Compound, Space group, Case, Method, Result
Y4As3, R-3m, (0001) surface, r2SCAN+rVV10, electron work function 4.00 eV
Ca2MoO4, Pbca, (001) surface, "band alignment (HSE06, as a correction to r2SCAN)", "HSE06 conduction band offset relative to GaN 2.11 eV; HSE06 hole injection barrier from GaN -3.58 eV; lower of the electron and hole barriers from GaN (HSE06, most stable facet) -3.58 eV"